DFT results

PET-OMAD-S (machine-learned potential) gives Ta4Ru3Al (P4/mmm) a formation energy of -0.3 eV per atom. PBEsol predicts that RuFeP4 (P2/m) has a formation energy of -0.7 eV per atom.